Simulation summary

## tetragonal Li2InAsS4 in I-42m
PET-MAD-S 1.6 (machine-learned potential) results
arithmetic mean of the Voigt and Reuss shear moduli: 13.49 GPa
E_VRH: 35.28 GPa
elastic modulus C11: 57.36 GPa
elastic modulus C12: 30.11 GPa
elastic modulus C13: 19.60 GPa
elastic modulus C33: 35.18 GPa

## tetragonal TaNi2Si2 in I4/mmm
MACE-MPA-0 (machine-learned potential) results
arithmetic mean of the Voigt and Reuss shear moduli: 45.90 GPa
E_VRH: 126.1 GPa
elastic modulus C11: 184.1 GPa
elastic modulus C12: 164.6 GPa
elastic modulus C13: 137.1 GPa
elastic modulus C33: 251.8 GPa

## tetragonal CuTl2PSe2 in I-4m2
PET-OMat-S (machine-learned potential) results
arithmetic mean of the Voigt and Reuss shear moduli: 20.39 GPa
E_VRH: 53.35 GPa
elastic modulus C11: 79.67 GPa
elastic modulus C12: 22.09 GPa
elastic modulus C13: 38.44 GPa
elastic modulus C33: 59.70 GPa

## cubic TiRh7 in Fm-3m
SevenNet-l3i5 (machine-learned potential) results
arithmetic mean of the Voigt and Reuss shear moduli: 87.84 GPa
E_VRH: 236.0 GPa
elastic modulus C11: 315.6 GPa
elastic modulus C12: 218.7 GPa
elastic modulus C44: 130.7 GPa
ν_VRH: 0.343

## tetragonal ordered Zn0.2Cd0.8S0.8Te0.2 in I-4
MACE-MPA-0 (machine-learned potential) results
arithmetic mean of the Voigt and Reuss shear moduli: 16.12 GPa
E_VRH: 43.53 GPa
elastic modulus C11: 65.84 GPa
elastic modulus C12: 36.88 GPa
elastic modulus C13: 42.37 GPa
elastic modulus C33: 60.96 GPa

## trigonal MgZn5O6 in P-3m1
MACE-MPA-0 (machine-learned potential) results
arithmetic mean of the Voigt and Reuss shear moduli: 69.30 GPa
E_VRH: 183.7 GPa
elastic modulus C11: 285.7 GPa
elastic modulus C12: 127.8 GPa
elastic modulus C13: 113.2 GPa
elastic modulus C33: 299.6 GPa

## rhombohedral Mg2AgZn3 in R-3m
PET-OMat-S (machine-learned potential) results
arithmetic mean of the Voigt and Reuss shear moduli: 35.28 GPa
E_VRH: 90.20 GPa
elastic modulus C11: 114.6 GPa
elastic modulus C12: 41.04 GPa
elastic modulus C13: 44.45 GPa
elastic modulus C33: 121.9 GPa

## M'-type lutetium orthotantalate
PET-OMAD-S (machine-learned potential) results
remark: doubtful: this method may have relaxed the cell to another structure than the given one
arithmetic mean of the Voigt and Reuss shear moduli: 54.40 GPa
E_VRH: 142.2 GPa
Γ-point frequency of the computational cell's topmost phonon branch: 760.0 cm-1

## rhombohedral ordered MgS0.2Te0.8 in R3m
PET-OMat-S (machine-learned potential) results
arithmetic mean of the Voigt and Reuss shear moduli: 12.19 GPa
E_VRH: 32.85 GPa
elastic modulus C11: 54.49 GPa
elastic modulus C12: 27.51 GPa
elastic modulus C13: 23.68 GPa
elastic modulus C33: 64.33 GPa

## rhombohedral ordered Sn0.8Ge0.2Te in R-3m
r²SCAN results
arithmetic mean of the Voigt and Reuss shear moduli: 32.95 GPa
E_VRH: 79.63 GPa
elastic modulus C11: 86.87 GPa
elastic modulus C12: 17.12 GPa
elastic modulus C13: 32.08 GPa
elastic modulus C33: 72.95 GPa

## InGa4As2N2Sb in Cm
PET-OMAD-S (machine-learned potential) results
arithmetic mean of the Voigt and Reuss shear moduli: 40.35 GPa
E_VRH: 103.8 GPa
Γ-point frequency of the computational cell's topmost phonon branch: 555.9 cm-1
E_mix (ref. InGa4As4Sb and InGa4N4Sb, both Cm): 74.95 meV per atom
ν_VRH: 0.286
isotropic aggregate VP: 4.747 km/s

## trigonal Ni2Cu2Ge in P-3m1
SevenNet-0 (machine-learned potential) results
arithmetic mean of the Voigt and Reuss shear moduli: 33.44 GPa
E_VRH: 92.75 GPa
elastic modulus C11: 204.5 GPa
elastic modulus C12: 145.9 GPa
elastic modulus C13: 77.58 GPa
elastic modulus C33: 222.2 GPa

## Ta3Pt in Pm-3n
MACE-MPA-0 (machine-learned potential) results
arithmetic mean of the Voigt and Reuss shear moduli: 105.1 GPa
E_VRH: 282.9 GPa
elastic modulus C11: 493.6 GPa
elastic modulus C12: 210.6 GPa
elastic modulus C44: 86.06 GPa
ν_VRH: 0.345

## orthorhombic Ti2IrCu5 in C222
PET-OMat-S (machine-learned potential) results
arithmetic mean of the Voigt and Reuss shear moduli: 54.60 GPa
E_VRH: 146.8 GPa
ν_VRH: 0.344
isotropic aggregate VP: 4.928 km/s
vt (polycrystal): 2.401 km/s
Debye characteristic temperature from elastic data: 339.2 K

## orthorhombic Lu2Mn3NiSi4 in C222
MACE-MPA-0 (machine-learned potential) results
arithmetic mean of the Voigt and Reuss shear moduli: 65.73 GPa
E_VRH: 166.3 GPa
ν_VRH: 0.265
isotropic aggregate VP: 5.231 km/s
vt (polycrystal): 2.958 km/s
Debye characteristic temperature from elastic data: 395.7 K

## orthorhombic Mg2CdSc6Ga3 in Cmmm
PET-OMat-S (machine-learned potential) results
arithmetic mean of the Voigt and Reuss shear moduli: 26.17 GPa
E_VRH: 68.88 GPa
ν_VRH: 0.316
isotropic aggregate VP: 4.773 km/s
vt (polycrystal): 2.476 km/s
Debye characteristic temperature from elastic data: 300.3 K